* amorphous TiO2 surface bearing 4.1 OH groups per nm², MoO2Cl2 adsorbed on a full inhibitor layer of 3-hexyne (bound by hexyne + H* → C6H11*; 2.7 per nm²), lateral cell area: 1.46 nm²: HSE06-D3(BJ)//r2SCAN+rVV10 (remark: not checked against measurements; one patch of a glass that a learned potential made) molecular adsorption energy (negative if bound) -0.80 eV
* missing O atom with 2 F atoms added, near the boundary of amorphous Al2O3 on amorphous InGaZnO4, a-Al2O3 side of interface 2, d = 2.0 Å: DFT (r2SCAN) (remark: one site in one model; shallow levels aren't counted) stable charge across the gap of amorphous InGaZnO4 0.00 e
* amorphous SiBCN with 8% H (modelled as Si28B24N54C8H10), reaction Si-C + HF → Si-F + H-C of one molecule with one Si-C bond, at one 1.82 Å bond picked for a low transition state, with the attacked Si bonded to 3 N and 1 C, and the leaving C to 1 B and 2 Si at angles of 106° and 133° to the bond: PBE0-D3(BJ) on r2SCAN+rVV10 geometries (remark: barely checked against measurements; the glass is a bond-switching model; other bonds change too; this glass's gap and easiest reactions may be those of defects; probably about 0.2 eV too low, to judge by coupled cluster on molecules; the attacked bond doesn't fully break) activation barrier (from the molecule's lowest state beside the bond) 0.29 eV
* amorphous InGaZnO_x (In/Ga/Zn molar ratio 2/1/1), O atom (bonded to 4 In at 2.07 to 2.39 Å), pristine structure from quench run 2: DFT (r2SCAN) (remark: such values missed their lab check; a learned potential made the glass) quadrupole coupling C_Q of ¹⁷O -4.31 MHz, field-gradient asymmetry η 0.65
* 2H-MoSe2 in P63/mmc, Ge on Mo's site: hybrid DFT (HSE06) highest stable charge 0.00 e, lowest stable charge -2 e
* aqueous cleavage of the Hf-O bond of Hf(OH)3-OAl(OH)2(H2O) (a cluster model of doped or mixed HfO2) by HF2⁻, 3 extra explicit H2O, [etchant] = 1 M, incoming ligand coordinates to the metal first: ωB97M-V/SMD//B3LYP-D4 (remark: this method missed its lab check; includes the metal's uptake of water; the metal may hold too few waters; forms with a further bridge, which can be much lower, were left out) electronic energy of the product complex relative to the separated reactants -217.2 kJ/mol
* interstitial F at the Σ3 (111)[1-10] symmetric tilt grain boundary in CsCl-type RuAl, 6.49 solutes per nm² of boundary: DFT (r2SCAN) shortest F-Al distance 1.96 Å, shortest F-Ru distance 2.39 Å, Bader charge of the F solute -0.95 e, expansion normal to the boundary, relative to the clean one 0.22 Å
* w-Al0.67Sc0.33N:Ga with Ga at 25% of cation sites, stress-free, Al20Sc16Ga12N48 SQS supercell, one configuration: r2SCAN+rVV10 mean Bader charge of Al 2.49 e, mean Bader charge of Ga 1.64 e, mean Bader charge of Sc 1.89 e, mean Bader charge of N -2.08 e
* slab of hexagonal wurtzite Al0.67Sc0.33N(0001) in contact on both sides with the (0001) surface of short-circuited rhenium electrodes, 8 cation layers thick, ordered alloy with zigzag minority-cation chains, hcp Re strained to match the film, single domain, abrupt interfaces: RPBE on r2SCAN+rVV10 geometries (remark: the same calculation in HSE06 missed its lab check) electron barrier (interface that the polarization points away from) 1.04 eV, electron barrier (interface that the polarization points toward) 1.17 eV, hole barrier (interface that the polarization points away from) 1.95 eV, hole barrier (interface that the polarization points toward) 1.82 eV
* amorphous SiO2 with 4.1 OH per nm², tris(cyclopentadienyl)lanthanum adsorbed, 1.45 nm² cell: optB88-vdW//r2SCAN+rVV10 (remark: not checked against measurements; one patch of a glass that a learned potential made; the slab has a lower form) molecular adsorption energy (negative if bound) -1.75 eV
* isolated neutral H–Fe diatomic system, for the lowest-energy unrestricted determinant found: scalar-relativistic Hartree-Fock (remark: unlike r2SCAN's) net number of unpaired spins (1.2 Å apart) 5, net number of unpaired spins (1.3 Å apart) 5
* monoclinic HfO2 in P21/c, interstitial Mo, charge -1, spin 1/2, about C1 symmetry, nucleus: O with 3 Hf at 2.12 to 2.17 Å and 1 Mo at 2.14 Å, 2.14 Å from the atom with the most spin: r2SCAN on HSE06 geometries (remark: in a test radical the isotropic part was over 25% off the all-electron value) isotropic ¹⁷O hyperfine coupling a -4.81 MHz, axial ¹⁷O hyperfine coupling b (A∥ = a + 2b) -5.11 MHz
* Pbca-phase ZrO2:Y (Y on 6.25% of cation sites) with compensating vacancies on 1.56% and further uncompensated vacancies on 1.56% of O sites, stress-free, Zr30Y2O62 SQS supercell, one configuration: r2SCAN+rVV10 (remark: not checked against measurements) shortest edge of the pseudocubic cell 5.047 Å, middle edge of the pseudocubic cell 5.103 Å, longest edge of the pseudocubic cell 5.267 Å
* layered hexagonal (held flat) Al0.75Sc0.25N with Ca on 12.5% of the cation sites and compensating vacancies on 4.17% of the N sites, stress-free, one quasi-random Al30Sc12Ca6N46 cell: HSE06 on r2SCAN+rVV10 geometries (remark: not checked against measurements; an electronic state is unsure) energy relative to the wurtzite phase 85.3 meV per formula unit
* F atom transfer from adsorbed Al(CH3)2F to the Al-terminated Al3Ta(110) surface, leaving Al(CH3)2*: harmonic transition-state theory on rev-vdW-DF2 (remark: this method missed its lab check on barriers) log10 of the forward rate constant in s⁻¹ (200 °C) 6.8, log10 of the forward rate constant in s⁻¹ (300 °C) 7.9, log10 of the forward rate constant in s⁻¹ (400 °C) 8.8, log10 of the backward rate constant in s⁻¹ (300 °C, per site at unit coverages) 12.4, log10 of the reaction probability per collision from the gas (300 °C) 0.0
* dissociative electron attachment to gas-phase InCl3(py) yielding InCl3⁻ and pyridine, py: pyridine: PBE0-D3(BJ)//ωB97X-D3(BJ) (remark: not checked against measurements) thermochemical threshold energy at 0 K -1.05 eV
* beta-Si3N4, point defect Se_N, N position 2c on the triad axis, defect charge +1, carrier–phonon scattering omitted, orientation-averaged: r2SCAN + T-matrix and Boltzmann transport (remark: this method missed its lab check on dopants that give free carriers; the defect's scattering is probably a little low; this method makes the pure crystal's conductivity far too high; a defect's relative effect may be much too large) threshold defect concentration (lowering the lattice thermal conductivity at 300 K by 10%) 3.6e+18 cm⁻³, threshold defect concentration (lowering the lattice thermal conductivity at 300 K by 50%) 6.4e+19 cm⁻³
* the gas-phase protolysis IrH(CO)4 + HCl → IrCl(CO)4 + H2: ωB97M-V on a saddle from the learned potential OrbMol-v2 (remark: not checked against measurements; DFT didn't confirm this saddle) transition-state electronic energy relative to the separated reactants (singlet path) 157.6 kJ/mol
* Au2Lu in #139, r2SCAN lattice parameters and atomic positions: HSE06 + Boltzmann transport with a constant mean free path (remark: the same calculation in r2SCAN missed its lab check) ordinary weak-field Hall coefficient at 295 K (negative if electron-like) (field along a) -1.85 ×10⁻¹⁰ m³/C, ordinary weak-field Hall coefficient at 295 K (negative if electron-like) (field along c) 3.35 ×10⁻¹⁰ m³/C, ordinary weak-field Hall coefficient at 295 K (negative if electron-like) (averaged over directions) -0.118 ×10⁻¹⁰ m³/C
* the gas-phase dissociative ionization e⁻ + GeCl2(NH2)2 → GeCl(NH2)2⁺ + Cl + 2 e⁻: r2SCAN-D4//ωB97X-D3(BJ) (remark: not checked against measurements) thermochemical threshold energy at 0 K 10.97 eV
* isolated neutral V–Cs diatomic system, zero of energy at infinitely separated atoms, lowest electronic state obtained: scalar-relativistic Hartree-Fock (remark: not checked against measurements) interaction energy (2.2 Å apart) 3.868 eV, interaction energy (2.4 Å apart) 2.504 eV, interaction energy (2.6 Å apart) 1.734 eV, interaction energy (2.8 Å apart) 1.254 eV
* single Cr adatom on suspended graphene with one C vacancy, biaxially stretched by 2%: RPBE on r2SCAN+rVV10 geometries (remark: not checked against measurements) barrier to pass through the sheet from where it lands 2.91 eV
* reaction PtCl2(CO)2(g) + 2 SiH3CH3(g) → PtSi(s) + SiCl2(g) + 2 CO(g) + 3 H2(g) + 2 CH3(g): rev-vdW-DF2 (remark: this method missed its lab check, putting depositions too far uphill) electronic reaction energy 3.86 eV, reaction free energy with each gas at 1 bar (200 °C) 0.25 eV, reaction free energy with each gas at 1 bar (300 °C) -0.41 eV, reaction free energy with each gas at 1 bar (400 °C) -1.06 eV
* a shorted capacitor of tetragonal (P4mm) BaTiO3 (001) between Fe(001) electrodes, 17 cation planes thick, ending in BaO, bcc Fe strained to fit the film, abrupt single-domain model, planes counted from the interface that the polarization points away from: r2SCAN+rVV10 (remark: not checked against measurements) mean cation Bader charge in cation plane 13 1.56 e, mean cation Bader charge in cation plane 14 2.27 e, mean cation Bader charge in cation plane 15 1.56 e, mean cation Bader charge in cation plane 16 2.26 e, mean cation Bader charge in cation plane 17 1.43 e